When an H atom (neighbours Ga at 1.62 Å (which has 4 O), Zn at 2.02 Å (4 O); nearest O at 2.44 and 2.46 Å) at interstitial H (charge -1; as H on metal; nearest metals Ga at 1.6 Å, Zn at 2.0 Å, Ga at 2.6 Å, Zn at 3.1 Å and In at 3.2 Å) in amorphous InGaZnO4 of low density (5.53 g/cm³) is calculated with r²SCAN (remark: such values missed their lab check, which had only other elements; a learned potential made the glass; usually not the lowest form at this charge), the ²H QCC (C_Q) is 0.054 MHz and the quadrupolar asymmetry parameter ηQ is 0.45. We ran HSE06 on r²SCAN geometries on an H atom (neighbours In at 1.88 Å (which has 4 O), In at 2.26 Å (5 O); nearest O at 2.74 and 2.85 Å) at an O vacancy holding two H (charge +2; as one H on metal and a hydroxyl; the missing O was bonded to 4 In; nearest metals In at 2.0 Å, In at 2.3 Å, In at 2.4 Å, In at 2.7 Å and In at 3.6 Å) in a-InGaZnO (In:Ga:Zn = 2:1:1) (remark: such values missed their lab check, which had only other elements; a learned potential made the glass) and found that its ²H QCC (C_Q) is 0.041 MHz and its quadrupolar asymmetry parameter ηQ is 0.38.